Crystal, Space group, System, Method, Remark, Result
Ru4Ni5, I4/mmm, lattice parameters set to Fe4Ni5 values, hybrid DFT (HSE06), doubtful: it relaxed to a cell whose proportions differ from the given one's by over 8%, density of states within about 0.2 eV of the Fermi level 0.905 states/eV per atom
Ir4Co5Ni, P-6m2, -, DFT (r2SCAN), -, density of states within about 0.2 eV of the Fermi level 0.979 states/eV per atom; spin polarisation near the Fermi level -17.07 %; largest spin moment on one atom 2.050 μB
In7GaP5Sb3, R3m, +1.5% isotropic strain within the (0001) plane, DFT (r2SCAN), -, "energy relative to the unstrained cell 4.734 meV/atom; mean in-plane stress, positive in tension 1.739 GPa"
NbPtSe2Te2, P-3m1, -, r2SCAN+rVV10, -, bulk modulus 40 GPa